Calculated properties

Calculations on a Cl atom (bonded to Mo; one of 2 alike) of intact adsorbed MoOCl4 on hydroxylated m-ZrO2(-111) at a bridging OH coverage of 4.5 nm⁻² (at a coverage of 0.75/nm²) with r²SCAN+rVV10 (remark: a bond of the surface opens) yield an interatomic distance between bonded Cl and Mo atoms of 2.44 angstrom and a z coordinate relative to the highest non-hydrogen atom of the slab without adsorbate of 2.8 angstrom.